Computed values

[PBEsol] BiSbO4 (space group P21/c), -3% biaxial strain in the (001) plane: distance from O to its farthest first-shell neighbor = 2.038 Å, out-of-plane strain ε_⊥ for the (001) orientation = 4.026 %
[r²SCAN] SnGe2SiO8 (space group No. 12), +0.5% biaxial strain in the (001) plane: distance from O to its farthest first-shell neighbor = 2.037 Å, out-of-plane strain ε_⊥ for the (001) orientation = -0.508 %
[r²SCAN] brannerite-type ZnV2O6 (space group C2/m), at 6 GPa: distance from O to its farthest first-shell neighbor = 1.830 Å, volumetric change = -5.255 %
[PBEsol] TiSiO4 (space group No. 3), -1% biaxial strain in the (001) plane: distance from O to its farthest first-shell neighbor = 1.813 Å
[PBE] WMoO6 (space group No. 11), -3% uniaxial strain along [001]: distance from O to its farthest first-shell neighbor = 1.911 Å, avg. transverse strain ε_T = 0.852 %
[PBEsol] Ba2SrTi3O9 (space group Cmmm), -3% biaxial strain in the (001) plane: distance from O to its farthest first-shell neighbor = 2.019 Å, out-of-plane strain ε_⊥ for the (001) orientation = 2.225 %
[PBE] Ta2O5 (space group No. 25), +3% biaxial strain in the (100) plane: distance from O to its farthest first-shell neighbor = 2.467 Å, out-of-plane strain ε_⊥ for the (100) orientation = -0.539 %
[PBEsol] PtHgO2 (space group No. 14), +1% uniaxial strain along [010]: distance from O to its farthest first-shell neighbor = 2.147 Å, avg. transverse strain ε_T = -0.400 %
[LDA] GeSi2O6 (space group No. 21), -1.5% uniaxial strain along [001]: distance from O to its farthest first-shell neighbor = 1.719 Å, avg. transverse strain ε_T = 0.665 %
[PBE] InGaO3 (space group No. 155), -2.25% biaxial strain in the (10-10) plane (remark: doubtful): distance from O to its farthest first-shell neighbor = 2.116 Å
[PBEsol] CdZnGeO4 (space group No. 74), +1% biaxial strain in the (010) plane: distance from O to its farthest first-shell neighbor = 2.225 Å, out-of-plane strain ε_⊥ for the (010) orientation = -1.060 %
[PBEsol] AlTaO4 (space group No. 65), at 3 GPa: distance from O to its farthest first-shell neighbor = 1.981 Å, volumetric change = -1.295 %
[PBE] Ba2CaTi3O9 (space group Amm2), -0.75% biaxial strain in the (001) plane: distance from O to its farthest first-shell neighbor = 1.976 Å, out-of-plane strain ε_⊥ for the (001) orientation = 0.477 %
[PBE] InCu3O2 (space group No. 3), +3.6% biaxial strain in the (001) plane: distance from O to its farthest first-shell neighbor = 1.903 Å, out-of-plane strain ε_⊥ for the (001) orientation = -6.040 %
[PBEsol] Sn2GeSiO8 (space group No. 5), +0.75% biaxial strain in the (100) plane: distance from O to its farthest first-shell neighbor = 1.967 Å, out-of-plane strain ε_⊥ for the (100) orientation = -0.582 %
[r²SCAN] MgZnSiO4 (space group No. 12), -3% uniaxial strain along [010]: distance from O to its farthest first-shell neighbor = 1.660 Å, avg. transverse strain ε_T = 1.175 %
[r²SCAN] Ti3O5 (space group No. 12), +0.5% biaxial strain in the (100) plane: distance from O to its farthest first-shell neighbor = 2.174 Å, out-of-plane strain ε_⊥ for the (100) orientation = -0.540 %
[PBEsol] HfZr3O8 (space group No. 25), +2.4% uniaxial strain along [001]: distance from O to its farthest first-shell neighbor = 2.656 Å, avg. transverse strain ε_T = -0.245 %
[rVV10] SnSO4 (space group No. 62), at 9 GPa: distance from O to its farthest first-shell neighbor = 1.506 Å, volumetric change = -13.53 %
[PBEsol] TiO2-II (space group No. 60), +0.8% uniaxial strain along [001]: distance from O to its farthest first-shell neighbor = 2.079 Å, avg. transverse strain ε_T = -0.260 %
[PBEsol] RbCeOSe (space group No. 25): distance from O to its farthest first-shell neighbor = 2.185 Å
[PBE] HfSnO4 (space group No. 65), +1% biaxial strain in the (001) plane: distance from O to its farthest first-shell neighbor = 2.122 Å, out-of-plane strain ε_⊥ for the (001) orientation = -0.599 %
[PBEsol] alpha-V2O5 (space group No. 59), +0.5% biaxial strain in the (100) plane: distance from O to its farthest first-shell neighbor = 2.034 Å, out-of-plane strain ε_⊥ for the (100) orientation = -0.288 %
[PBE] orthorhombic KNbO3: distance from O to its farthest first-shell neighbor = 2.006 Å